r2SCAN+rVV10 run on MgTeO3 [R3c] finished: density = 5.07 g/cm³, energy above competing phases = 235 meV/atom, cohesive energy = 4.30 eV/atom
r²SCAN run on Tl2AgGaF6 [R-3] finished: density = 7.33 g/cm³, energy above competing phases = -23 meV/atom, cohesive energy = 3.75 eV/atom
GGA-PBE run on CsBaAs [P4/nmm] finished: density = 4.09 g/cm³, energy above competing phases = -21 meV/atom, cohesive energy = 2.62 eV/atom
r²SCAN run on TlMoF6 [C2/m] finished: density = 5.18 g/cm³, energy above competing phases = -43 meV/atom, cohesive energy = 4.21 eV/atom